DFT results

At the r²SCAN+rVV10 level, silver magnesium indium telluride (AgMgIn₂Te₄) (Fmm2, no. 42) shows a D(E_F) of 0.18 per eV per atom.
According to r2SCAN, strontium copper rhodium oxide (Sr₂CuRhO₆) (I4/m, no. 87) has a calculated energy gap for the semiconducting spin direction of 2.22 eV.
According to r2SCAN, BaSr4Ir (C2/m) has a saturation magnetisation μ_0M_s of 0.027 T and a spin polarisation at the Fermi level of -4 %.
According to r2SCAN, strontium magnesium rhodium germanide (Sr₂MgRh₄Ge₃) (P-4m2, no. 115) has an absorption cross section per unit volume of a small sphere in water from 400 to 700 nm of 21 μm²/μm³ and an absorption cross section per unit volume of a small sphere in water from 700 to 1350 nm of 5.6 μm²/μm³.
At the r2SCAN level, InGaF4 (C2/c) shows a per-atom electron population of the occupied In(5s) states of 1.8, a DOS-weighted average of E − E_VBM over occupied In 5s states of -1.73 eV, a per-atom electron population of the occupied In(5p) states of 0.5, a DOS-weighted average of E − E_VBM over occupied In 5p states of -3.96 eV, a per-atom electron population of the occupied Ga(4s) states of 0.4 and a DOS-weighted average of E − E_VBM over occupied Ga 4s states of -8.35 eV.
According to HSE06, cesium rubidium palladium sulfide (CsRbPdS₂) (Imm2, no. 44) has a calculated energy gap of 2.21 eV.
At the r2SCAN level, Ba₃Nb₂O₁₈P₄ (P-1, no. 2) shows a second-order elastic constant C44 of 21.2 GPa, a second-order elastic constant C55 of 25.4 GPa, a second-order elastic constant C66 of 35.6 GPa, a second-order elastic constant C14 of -7.0 GPa, a second-order elastic constant C15 of 9.9 GPa and a second-order elastic constant C16 of -15.2 GPa.
According to r²SCAN + SOC, thallium hafnium fluoride (Tl₂HfF₆) (P-3m1, no. 164) has a valence-band spin-splitting energy of 0.00 meV, a VB spin-splitting coefficient α of 0.00 eV Å, a spin splitting Δ_CB of 0.00 meV and a CB spin-splitting coefficient α of 0.00 eV Å.
At the r²SCAN+U shifted to the HSE06 gap level, Ca₂FeB₂O₆ (P-1, no. 2) shows a n_∞ of 1.80, a clamped-ion dielectric permittivity ε(∞) of 3.23, an index of refraction n for 589 nm light of 1.82, a Δn (long-wavelength limit) of 0.067, a refractive-index anisotropy at 589 nm of 0.070 and an Abbe coefficient of 47.
At the r²SCAN + SOC level, C₁₄H₁₂F₂MgO₆ (P2₁/c, no. 14) shows a valence-band spin-splitting energy of 0.00 meV, a VB spin-splitting coefficient α of 0.00 eV Å, a spin splitting Δ_CB of 0.00 meV and a CB spin-splitting coefficient α of 0.00 eV Å.
At the r2SCAN level, barium aluminum germanide (Ba₂AlGe₃) (Fmmm, no. 69) shows an imaginary part of the interband dielectric function at 0.5 eV of 43, an imaginary part of the interband dielectric function at 0.75 eV of 29, an imaginary part of the interband dielectric function at 1 eV of 22, an imaginary part of the interband dielectric function at 1.25 eV of 14, an imaginary part of the interband dielectric function at 1.5 eV of 11 and an imaginary part of the interband dielectric function at 2 eV of 9.9.
At the r2SCAN level, the Sr-Mg-Ag compound SrMg₄Ag (Pmma, no. 51) shows a bulk resistivity times mean free path along the axis where the product is largest of 28.1 ×10⁻¹⁶ Ω m².